compound  symmetry  system  functional  phonon mean free path at 50% cumulative lattice thermal conductivity at room temperature (BTE, machine-learning potential) [nm]
lithium zinc antimonide  F-43m, #216  temperature: 300  Boltzmann equation in PET-MAD (on a structure that the potential relaxed and DFT didn't)  24.1
NaZnP  P4/nmm  temperature: 300  Boltzmann equation in PET-MAD (on a structure that the potential relaxed and DFT didn't)  16.4